Simulation summary

DFT (r2SCAN) predicts that ordered Cs0.25Rb0.25Li0.5I (space group Imm2, #44) (-2% biaxial strain in the (100) plane) has a distance from cesium to the furthest atom in its first coordination sphere of 4.789 Å and a lattice strain perpendicular to the (100) planes of 1.594 %. DFT (PBEsol) gives Cs2Bi2O5 (space group P1, #1) (-2.25% uniaxial strain along [100]) (remark: doubtful) a distance from cesium to the furthest atom in its first coordination sphere of 3.656 Å. hybrid DFT (HSE06) predicts that ordered CsCuClI0.5Br0.5 (space group Amm2, #38) has a distance from cesium to the furthest atom in its first coordination sphere of 3.518 Å. DFT (r2SCAN) gives Cs2SiS3 (space group C2/m, #12) (-1.5% uniaxial strain along [010]) a distance from cesium to the furthest atom in its first coordination sphere of 3.925 Å and a mean transverse normal strain of 0.298 %. DFT (r2SCAN) predicts that orthorhombic CsPbBr3 has a distance from cesium to the furthest atom in its first coordination sphere of 3.921 Å. DFT (r2SCAN) gives CsCoS2 (space group Immm, #71) a distance from cesium to the furthest atom in its first coordination sphere of 4.392 Å.